Computed values

Within optB88-vdW//rev-vdW-DF2, the dissociation of adsorbed RhCl into adsorbed Rh and Cl on Rh(211) (remark: this method puts whole depositions too far uphill) is found to have a reaction energy (each species adsorbed separately) of -0.06 eV.
Within rev-vdW-DF2, AlCl3/TaC(100), clean surface (coverage 0.78 per nm², intact) is found to have a shortest bond from adsorbate Cl to surface Ta of 2.68 Å.
the gas-phase reaction Si(NMe2)4 + HF → SiF(NMe2)3 + HNMe2 was studied in transition-state theory on r2SCAN-D4//PBE0-D3(BJ) (remark: not checked against measurements; the barrier from the reactants' complex may be much higher), where its log10 of the rate per molecule in s⁻¹ under 100 Pa of the co-reactant (200 °C) equals -0.4, its log10 of the rate per molecule in s⁻¹ under 100 Pa of the co-reactant (300 °C) equals 0.1 and its log10 of the rate per molecule in s⁻¹ under 100 Pa of the co-reactant (400 °C) equals 0.4.
Within a collision-limit estimate on r2SCAN-D4//PBE0-D3(BJ), the gas-phase reaction Sc(nPr)3 → Sc(nPr)2 + nPr (remark: not checked against measurements) is found to have a log10 of an upper bound on the high-pressure rate constant in s⁻¹ (200 °C) of -9.6, a log10 of an upper bound on the high-pressure rate constant in s⁻¹ (300 °C) of -4.4 and a log10 of an upper bound on the high-pressure rate constant in s⁻¹ (400 °C) of -0.7.
the isolated neutral Mg–Sc diatomic system (lowest state found, E$_{int}$/V$_{nn}$, with V$_{nn}$ the nuclear repulsion energy) was studied in scalar-relativistic r2SCAN (remark: not checked against measurements), where its screening function (1.6 Å apart) equals 0.00348, its screening function (1.8 Å apart) equals 0.00213, its screening function (2 Å apart) equals 0.00122, its screening function (2.2 Å apart) equals 0.000586, its screening function (2.4 Å apart) equals 0.000165 and its screening function (2.6 Å apart) equals -8.28e-05.
Li2PtIn [F-43m] (r2SCAN structure) was studied in r2SCAN with spin–orbit coupling + Boltzmann transport with a constant mean free path (remark: the same calculation in r2SCAN missed its lab check; the mean Hall coefficient's sign depends on the scattering that is assumed), where its ordinary weak-field Hall coefficient at 295 K (negative if electron-like) equals -0.239 ×10⁻¹⁰ m³/C.
Within r2SCAN+rVV10, the HF/InP(110) adsorption system with a bare substrate (adsorbed without dissociation, 0.68/nm²) is found to have a shortest bond from adsorbate F to surface In of 2.48 Å and a largest change in F-H bond length on adsorption of 0.051 Å.
Within r2SCAN+rVV10, the ligand transfer F* + SiHCl(CH3)2 → Cl* + SiHF(CH3)2, which hands Cl to a top Zn atom (originally bonded to 4 F and 1 O) on fluorinated wurtzite ZnO(10-10), with 11.9 F per nm² (1.34 nm² cell) (remark: not checked against measurements; the surface is metastable, as it has a lower form) is found to have an adsorption energy before reaction (negative if bound) of -0.63 eV, a reaction energy (from the separated reactants to the separated products) of -0.93 eV, a reaction energy (from the separated reactants to the adsorbed products, before desorption) of -1.08 eV and a desorption energy of the gaseous product of 0.15 eV.
P_Ta substitutional defect in amorphous Ta$_2$N (site average) was studied in RPBE on r2SCAN geometries (remark: not checked against measurements; a learned potential made the glass; some hops differ from the host atom's; only 1 site gave a value; sites were chosen for an easy hop of the host's atom), where its binding energy to a neighbouring Ta vacancy (positive if they attract) equals 0.68 eV and its activation energy of the vacancy hop relative to Ta's own (barrier difference less binding) equals -0.99 eV.
Within rev-vdW-DF2, AlMe2Cl adsorbed on the bare Cu(111) surface (adsorbed without dissociation, 1.14/nm²) (remark: the same calculation in r2SCAN+rVV10 missed its lab check) is found to have an adsorption energy (against half a free [AlMe2Cl]2 molecule) of -0.38 eV.
Within LC-ωPBE-D3(BJ)/SMD//B3LYP-D4, Ge–O bond cleavage in GeCl(OH)$_2$-OGeH$_3$ (a cluster model of GeO$_2$) by HF$_2$⁻ in aqueous solution (3 additional explicit H₂O, etchant at 1 mol L⁻¹, associative reaction path) (remark: this method missed its lab check) is found to have a Gibbs energy barrier at 25 °C (largest rise from the reactants or any minimum reached first) of 33.8 kJ/mol and a log10 of the Eyring rate per bond in s⁻¹ (25 °C, 1 mol/L of etchant) of 6.9.
an additional O atom in a-W$_4$N (averaged over supercells, no ZPE correction) was studied in r2SCAN (remark: not checked against measurements; for H in metallic glasses such barriers are mostly above the measured ones; a learned potential made the glass), where its activation energy of permeation (per atom, from triplet O2 gas) equals -0.62 eV.
CH$_3$CH$_2$C* → CH$_3$CHC* + H* on Co(0001) was studied in r2SCAN+rVV10//rev-vdW-DF2 (remark: not checked against measurements), where its reaction energy (each species adsorbed separately) equals -0.07 eV.
the transition state of the gas-phase silylation WCl5 + Si2H6 → W(SiH3)Cl4 + SiH3Cl (doublet path) was studied in ωB97X-D3(BJ), where its magnitude of the imaginary frequency equals 200 cm-1, its W-H distance (additional bond between the two reactants) equals 1.84 Å, its W-H Mayer bond order (additional bond between the two reactants) equals 0.43, its total Hirshfeld charge on the first reactant's atoms equals -0.06 e and its net spin population on the first reactant's atoms equals 0.48.
A Mg dopant on an Al site ($\mathrm{Mg_{Al}}$) in cubic AlAs (q = -1, defect density 1×10²⁰ cm⁻³, without phonon-carrier scattering) was studied in r2SCAN + T-matrix and Boltzmann transport (remark: this method missed its lab check on dopants that give free carriers; the defect's scattering is probably a little low), where its mean phonon-defect scattering rate from the force-constant change alone (0.5 THz) equals 0.0082 ns⁻¹, its mean phonon-defect scattering rate from the force-constant change alone (1 THz) equals 0.15 ns⁻¹, its mean phonon-defect scattering rate from the force-constant change alone (1.5 THz) equals 1.0 ns⁻¹, its mean phonon-defect scattering rate from the force-constant change alone (2 THz) equals 8.8 ns⁻¹, its mean phonon-defect scattering rate from the force-constant change alone (3 THz) equals 57 ns⁻¹ and its mean phonon-defect scattering rate from the force-constant change alone (4 THz) equals 31 ns⁻¹.
Within optB86b-vdW, a bilayer of α-In2Se3 (fourfold side down) on α-In2Se3 (fourfold side up) sliding from AcBbA BcCaB to AcBbA CaAbC stacking (at -4% biaxial strain, sites lettered from the bottom, anions in capitals) (remark: the same calculation in r2SCAN+rVV10 missed its lab check; a layer's own planes slip at some shifts, so it may keep its form only by symmetry; sensitive to the choice of valence shells) is found to have a width of a shear domain wall (Frenkel-Kontorova model) of 3.86 nm.
gas-phase RuCl2(CO) fragmenting into RuCl(CO) and atomic chlorine was studied in ωB97M-V//ωB97X-D3(BJ) (remark: not checked against measurements; a ground state's spin is unsure), where its bond dissociation energy at 0 K equals 3.41 eV.
Ag_4/1T-HfS$_2$ (monolayer) (most favorable lying-down configuration) was studied in r2SCAN+rVV10, where its shortest Ag-Ag distance within the cluster equals 2.66 Å, its shortest distance to a surface S atom equals 2.49 Å, its net Bader charge on the cluster equals 0.77 e, its net Hirshfeld spin moment on the cluster equals 0.2 μB and its adhesion energy against the free cluster frozen in this shape (positive if bound) equals 2.13 eV.
Within PBE0-D3(BJ)//ωB97X-D3(BJ), the gas-phase dissociative electron attachment e⁻ + AlF3(NCMe) → AlF2(NCMe)⁻ (as loosely held pieces) + F (NCMe: acetonitrile) (remark: not checked against measurements) is found to have a thermochemical threshold energy at 0 K of 5.26 eV.
Ir interstitial in a-Ta$_{75}$Si$_{25}$ (geometry-optimized from the largest cavities, site average) was studied in r2SCAN (remark: a learned potential made the glass), where its Bader charge of Ir (at the easiest hop's saddle) equals -1.97 e, its Bader volume of Ir (at the easiest hop's saddle) equals 21.7 Å³, its magnetic moment of Ir (at the easiest hop's saddle) equals 0.0 μB and its distance from Ir to its nearest atom (at the easiest hop's saddle) equals 2.37 Å.
In_BV_N in an unsupported honeycomb BN monolayer (h-BN) was studied in rev-vdW-DF2, where its most stable charge with Fermi level in mid gap equals 0.00 e.
Within r2SCAN ΔSCF, an In atom (neighbours O at 1.97, 2.00, 2.03 and 2.22 Å; nearest metal In at 3.00 Å; 2.42 Å from the defect) at an O vacancy (charge +2; the missing O was bonded to 1 In and 2 Zn; nearest metals In at 2.4 Å, Zn at 2.4 Å, Zn at 2.7 Å, In at 3.6 Å and In at 3.7 Å) in amorphous ternary oxide containing indium and zinc in a mole ratio of 5 to 1 (remark: not checked against measurements; a learned potential made the glass; without the cell's charged background, about 0.2 eV higher per unit of positive charge) is found to have a core-level In 3d binding-energy shift (relative to its element's mean in the defect-free film) of 0.54 eV.
Within r2SCAN+rVV10 on rescaled rev-vdW-DF2 geometries, substitutional Cu on one Sc site 2.6 Å below the Sc-terminated ScSi(010) surface (axes c < a < b) (remark: the same calculation in rev-vdW-DF2 missed its lab check on pure metals; reference state: run without spin, though it may be magnetic) is found to have a segregation energy (from the like site 4.8 Å deep, negative if this site is favored) of -0.03 eV.
Within DD-PBE0 on HSE06 geometries, an Al dopant on a Sn site ($\mathrm{Al_{Sn}}$) in rutile SnO$_2$ (charge 0, spin 1/2, about C2v symmetry, nucleus: O with 1 Al at 1.95 Å and 2 Sn at 2.06 to 2.07 Å, 2.74 Å from the atom with the most spin, mean of 4 alike) is found to have an isotropic ¹⁷O hyperfine coupling a of -3.21 MHz, an axial ¹⁷O hyperfine coupling b (A∥ = a + 2b) of -4.87 MHz, a quadrupole coupling eQVzz/h of ¹⁷O of 5.52 MHz and a net spin on the atom (in its Voronoi cell) of 0.026 electrons.